α-quartz SiO2(10-10) with 7.6 vicinal silanols per nm², etch step (*O)3Si(OH) + HF(g) + NH3(g) → (*O)2SiF(OH) + *OH + NH3(g) (HF breaking the Si-O back bond, with NH3 as the proton's relay), simulation cell of 1.31 nm² | r²SCAN+rVV10 (remark: this method missed its lab check on barriers) | activation energy from the adsorbed state: 1.34 eV | TS energy relative to isolated reactants: -0.06 eV | E_a,rev (from adsorbed products): 0.20 eV
IGZO (InGaZnO4) in P2/m, #10, Al–Zn complex (AlGa–ZnGa), Ga and Zn ordered in rows, charge 0, spin 1/2, about Cs symmetry, nucleus: In with 6 O at 2.15 to 2.23 Å, 4.42 Å from the atom with the most spin, mean of 2 alike | HSE | integrated spin magnetization in the atom's Voronoi volume: 0.000 electrons | s-projected spin magnetization within the atom's PAW sphere: -0.001 electrons | d-projected spin magnetization within the atom's PAW sphere: 0.001 electrons